FeCoNi, (010) film, about 9 Å thick (on the ordered crystal's own axes) / r²SCAN / vacuum work function 4.5 eV
monoclinic MoRuGe2 (space group P21, no. 4), (100) surface, slab thickness = 14.7 Å / GGA-PBEsol / surface formation energy 2.3 J/m²
monoclinic Al6PAs5 (space group Pm, no. 6) / r²SCAN / cell parameter a 6.912 Å / unit-cell parameter b 3.990 Å / lattice constant c 9.767 Å
MnCoAl2, (110) slab, thickness of about 8 Å, with substitution of the outermost Al by Ga / GGA-PBEsol / mean distance to the closest neighbouring atom 2.445 Å / thickness between the outermost atoms 6.217 Å / nearest-neighbor distance between a substituted site and the rest of the film 2.427 Å
orthorhombic Al2GaAs3 (space group Imm2, no. 44), (010) surface, slab thickness = 6.1 Å / RPBE / electron affinity (EA) 4.6 eV
trigonal HfSiC2 (space group P3m1, no. 156), (11-20) surface, slab thickness = 6.7 Å / GGA-PBE / mean distance to the closest neighbouring atom 1.939 Å / film thickness measured between the outermost atomic centers 5.398 Å / shortest interatomic distance 1.794 Å
Cs4PdPtC4 (space group P-3m1), Ag substituting for Pd, 1 in 4 / SCAN (remark: doubtful) / net spin magnetisation per cell 0.500 Bohr magnetons / highest spin moment of any atom 0.017 Bohr magnetons
tetragonal CeHfN2 (space group P4/mmm, no. 123), (110) surface, slab thickness = 9.5 Å / GGA-PBEsol / DOS near EF (about ±0.2 eV) 0.870 states/eV per atom